crystal	space group	case	measured	theory	remark	result
rhombohedral Co₉NbTa₂	#166	-	-	HSE06	-	calculated band-gap energy 0.00 eV
huntite-type Al₃YbB₄O₁₂	-	neutral boron vacancy (site 2 of 2), 40-atom simulation cell	-	HSEsol	4f levels left out; 4f moments left out	calculated max. energy gap near EF 3.827 eV; calculated HOMO-LUMO energy gap ΔEHL 2.133 eV; total magnetic moment per cell 3 Bohr magnetons; max. atomic spin moment ms 0.805 Bohr magnetons
trigonal hydrogen hexacyanocobaltate(III)	#162	neutral hydrogen vacancy, 32-atom simulation cell	-	HISS	doubtful: differences from other cells or methods may come from unequal k-meshes, smearings or other settings	max. atomic spin moment ms 0.163 Bohr magnetons
SiN2	Pa-3	Tl substituting for Si, 1 in 16	-	r²SCAN	-	cell parameter a 4.499 Å; average distance from the dopant site to its 6 nearest neighbors 2.153 Å; per-atom volume change ΔV/V0 4.045 %
tetragonal Bi₂O₂ClBr	#99	atomically thin sheet, number of layers: 1	-	r2SCAN+D3(BJ)	doubtful	harmonic mean of the directional hole effective masses 1.085 m₀
monoclinic AgKRbAs	#11	-	-	MACE-MPA-0 (machine-learned potential)	-	arithmetic mean of the Voigt and Reuss shear moduli 8.65 GPa; Young's modulus (Voigt–Reuss–Hill average) 22.52 GPa; Poisson's ratio (Hill) 0.302; longitudinal sound velocity vl (polycrystalline) 2.765 km s⁻¹; transverse wave speed cT in a polycrystalline solid 1.473 km s⁻¹; Debye temperature ΘD from the average sound velocity 154.3 K
monoclinic CoSc₂SiGe	#12	-	-	MACE-MPA-0 (machine-learned potential)	-	E_f -0.84 eV per atom
orthorhombic Sn₄Ge₃Si₅	#25	neutral germanium-on-tin antisite defect (site 2 of 4), 24-atom simulation cell	-	r²SCAN	-	DOS near EF (about ±0.4 eV) 0.064 states/eV per atom
monoclinic GaCd₂AgSe₄	#8	neutral selenium vacancy (next to 1 Ag and 3 Cd), 32-atom simulation cell	undoped GaCd2AgSe4 (phase not stated): band gap 1.7 eV (293 K, approximate value)	r²SCAN	-	calculated max. energy gap near EF 0.404 eV; calculated HOMO-LUMO energy gap ΔEHL 0.404 eV
rock-salt neptunium monoselenide (001)	-	11.4 Å thick	-	r²SCAN	doubtful: the cells may be in different spin or electronic states, so their differences needn't come from the stated change	DOS near EF (about ±0.2 eV) 1.012 states/eV per atom; spin polarisation near the Fermi level 66.46 %
tetragonal SnCd₄Se₅ (110)	#139	11.4 Å thick	-	PBEsol	-	DOS near EF (about ±0.2 eV) 0.171 states/eV per atom
orthorhombic IrFe₂ (001)	#63	8.0 Å thick	-	r²SCAN	not the ground state	DOS near EF (about ±0.2 eV) 1.009 states/eV per atom; spin polarisation near the Fermi level -22.46 %; max. atomic spin moment ms 2.998 Bohr magnetons
rhombohedral AlPd₂Sc₄ (0001)	#166	14.7 Å thick	-	rev-vdW-DF2	-	DOS near EF (about ±0.2 eV) 0.732 states/eV per atom
orthorhombic AlBP₂ (100)	#31	12.1 Å thick	-	PBEsol	-	calculated band-gap energy 1.19 eV
trigonal ZrSc₂N₃	#164	lead-for-zirconium substitution, site fraction 1/4	-	r²SCAN	-	cell parameter a 3.254 Å; c 7.893 Å; average distance from the dopant site to its 6 nearest neighbors 2.452 Å; per-atom volume change ΔV/V0 4.029 %
tetragonal CdKFr₂F₆	#87	-	-	r²SCAN	doubtful: the average over energy may be far from the value at the Fermi level itself, and can even change the other way	DOS near EF (about ±0.4 eV) 0.570 states/eV per atom
tetragonal Sn₃YLa₄ (101)	#140	5.6 Å thick	-	HISS	doubtful: it includes the strain energy of another functional's geometry	surface energy γ 0.89 J/m²
orthorhombic Co₂Hf₅Sb	#69	-	-	AM05	-	DOS near EF (about ±0.4 eV) 1.028 states/eV per atom
SiO2	P-1	Pt substituting for Si (site 1 of 2), 1 in 12	-	LDA	-	total magnetic moment per cell 2 Bohr magnetons; max. atomic spin moment ms 0.860 Bohr magnetons
VTi₂WC₄	-	(11-20) slab, approximately 8 Å thick	-	SOGGA	-	DOS near EF (about ±0.2 eV) 0.408 states/eV per atom
monoclinic GaIn₅P₃As₃	#6	-	-	r²SCAN	-	cell parameter a 7.270 Å; cell parameter along the b axis 4.189 Å; c 10.28 Å
monoclinic Rb₅Cl₄I (110)	#12	13.4 Å thick	-	HSE06	-	calculated direct gap Eg,dir 4.834 eV
K4InBr5	I4/m	(001) surface, 13.1 Å film	-	HISS	-	calculated band-gap energy 4.54 eV
monoclinic Cd₄Mg₂SSe₅	#6	antimony-for-selenium substitution (site 1 of 5), site fraction 1/10	-	r2SCAN+D3(BJ)	-	calculated max. energy gap near EF 0.835 eV; calculated HOMO-LUMO energy gap ΔEHL 0.000 eV
monoclinic AgCuLi₃O₄	#8	-	-	PBEsol	-	magnetic moment per atom 0.06 μB/atom
monoclinic SnTiMg₂Cu₄S₂Te₆	#8	-	-	LDA	doubtful: it includes the strain energy of another functional's geometry	E_mix (ref. Cu₂MgSnSTe₃ and Cu₂MgTiSTe₃, both Cm) 2.664 meV per atom
ZnRhHf₂	-	(110) slab, around 9 angstroms thick, outermost rhodium swapped out for copper	-	HSEsol	-	work function φ 4.40 eV
tetragonal NiPt₃La₂Si₄	#115	neutral platinum-on-lanthanum antisite defect, pure-element reservoirs, 30-atom supercell	-	r²SCAN	-	E_f 3.84 eV
HfCrRuAl	F-43m	(110) surface, 19.8 Å film	-	r²SCAN	-	magnetic moment per atom 0.80 μB/atom
YMn2PN	Cmcm	(100) surface, 3.6 Å film	-	r²SCAN	-	surface energy γ 1.51 J/m²
monoclinic AgYLa₂	#12	neutral silver vacancy, pure-element reservoirs, 32-atom supercell	-	r²SCAN	-	E_f 1.23 eV
GeBrAt	P3m1	neutral At vacancy, 27-atom cell	-	rVV10	doubtful	total magnetic moment per cell 0.496 Bohr magnetons; max. atomic spin moment ms 0.059 Bohr magnetons